When the (110) surface plane of Mn2NiZn intermetallic [P4/mmm] (film 8.2 angstroms in thickness) is calculated with SevenNet-0 (machine-learned potential), the surface energy σ is 1.45 J/m2. When the (100) surface plane of strontium palladium arsenide SrPd2As2 [I4/mmm] (film 6.7 angstroms in thickness) is calculated with DFT-PBE, the surface energy σ is 0.75 J/m2. We ran PET-OMat-S (machine-learned potential) on the (11-20) surface of MgGeN2 [P3m1] (6.5 Å film) and found that its surface energy σ is 1.10 J/m2. When the (010) surface plane of cadmium tin oxide Cd2SnO4 [Pbam] (film 5.0 angstroms in thickness) is calculated with DFT-PBEsol, the surface energy σ is 0.94 J/m2.